First-principles data

Within r2SCAN+rVV10, I-adsorbed Al(110) (θ = 8.9 I/nm², initially adsorbate-free surface) (0.90 nm² cell) (remark: a rebuilt layer, which a real surface needn't reach; from a provisional projection) is found to have an ICOHP(I-Al), mean for added I bonded to 1 Al of -5.69 eV and an avg. I-Al bond order from ICOBI, added I on 1 Al of 0.95.